DFT results

| Formula | Space group | Case | Method | Remark | Result |
|---|---|---|---|---|---|
| baddeleyite (ZrO₂) | - | Au at the Zr position (AuZr), charge -2, spin 1/2, about C1 symmetry, nucleus: Zr with 7 O at 2.00 to 2.28 Å, 3.67 Å from the atom with the most spin | PBEsol on HSE06 geometries | - | net spin within the atom's Voronoi cell 0.011 electrons |
| wurtzite AlN | P63mc | Zr on Al's site next to interstitial H, charge -1, spin 1/2, about Cs symmetry, nucleus: Al with 4 N at 1.83 to 1.91 Å, 5.31 Å from the atom with the most spin | DD-PBE0 on HSE06 geometries | - | net spin within the atom's Voronoi cell 0.005 electrons |
| ordered Hf₀.₅Zr₀.₅O₂ | Pc | W–La complex (WHf–LaHf), polar orthorhombic phase, Hf and Zr in alternate (001) planes, charge -2, spin 3/2, about C1 symmetry, nucleus: Zr with 7 O at 2.05 to 2.31 Å, 3.46 Å from the atom with the most spin | r2SCAN on HSE06 geometries | - | net spin within the atom's Voronoi cell 0.018 electrons |
| Ge | - | substitutional W (WGe), at the measured lattice, charge -1, spin 1/2, about D2d symmetry, nucleus: Ge with 4 Ge at 2.45 Å, 6.18 Å from the atom with the most spin, mean of 8 alike | r2SCAN on HSE06 geometries | - | net spin within the atom's Voronoi cell -0.001 electrons |
| alpha-Al2O3 | R-3c | Si on Al's site next to Zn on Al's site, charge +1, spin 1/2, about C1 symmetry, nucleus: Si with 6 O at 1.73 to 1.88 Å, part of the defect, 3.23 Å from the atom with the most spin | PBEsol on HSE06 geometries | - | net spin within the atom's Voronoi cell 0.000 electrons |
| Si | - | Sn–Au complex (SnSi–AuSi), charge +1, spin 1, about C3v symmetry, nucleus: Sn with 3 Si at 2.54 Å and 1 Au at 2.70 Å, part of the defect, 2.7 Å from the atom with the most spin | hybrid DFT (HSE06) | the ground state is unsure | net spin within the atom's Voronoi cell 0.011 electrons; PAW-sphere s spin population of the atom -0.003 electrons; atomic d spin population ρd (PAW sphere) 0.009 electrons; f-projected spin magnetization within the atom's PAW sphere 0.001 electrons |
| GaAs | - | H–Ga complex (Hᵢ–Ga_As), charge 0, spin 1/2, about Cs symmetry, nucleus: Ga with 3 As at 2.43 to 2.45 Å, 1 Ga at 2.57 Å and 1 H at 2.74 Å, 2.57 Å from the atom with the most spin | PBEsol on HSE06 geometries | - | net spin within the atom's Voronoi cell 0.151 electrons |
| 4H-SiC | P6₃mc | complex of vanadium at the Si position and Be at the Si position, 4H polytype, charge 0, spin 1/2, on the hexagonal site of Si and the quasi-cubic site of Si, about C1 symmetry, nucleus: V with 4 C at 1.85 to 1.97 Å, part of the defect, 4.45 Å from the atom with the most spin | r2SCAN on HSE06 geometries | - | net spin within the atom's Voronoi cell 0.010 electrons |
| sinoite (Si₂N₂O) | - | C–B complex (CN–BSi), charge -1, spin 1/2, about C1 symmetry, nucleus: Si with 1 O at 1.63 Å, 2 N at 1.72 to 1.75 Å and 1 C at 1.81 Å, 1.81 Å from the atom with the most spin | r2SCAN on HSE06 geometries | - | net spin within the atom's Voronoi cell 0.021 electrons |
| MgO | - | Ti–F complex (TiMg–FO), charge +1, spin 1, about C4v symmetry, nucleus: F with 5 Mg at 2.10 to 2.22 Å and 1 Ti at 2.24 Å, part of the defect, 2.24 Å from the atom with the most spin | r2SCAN on HSE06 geometries | - | net spin within the atom's Voronoi cell 0.056 electrons |
| monoclinic Ga₂O₃ | - | vacancy–Be complex (VGa–BeGa), charge -1, spin 1/2, on the Ga site with 4 O at a mean 1.84 Å and the Ga site with 6 O at a mean 2.00 Å, about C1 symmetry, nucleus: Ga with 5 O at 1.87 to 1.99 Å, part of the defect, 3.3 Å from the atom with the most spin | r2SCAN on HSE06 geometries | this charge is never the stable one; the ground state is unsure | net spin within the atom's Voronoi cell -0.002 electrons |
| HfSiO4 | I41/amd | La on Hf's site next to a vacancy of O, charge 0, spin 1/2, about Cs symmetry, nucleus: Hf with 8 O at 2.09 to 2.27 Å, 3.62 Å from the atom with the most spin | PBEsol on HSE06 geometries | this charge is never the stable one | net spin within the atom's Voronoi cell 0.011 electrons |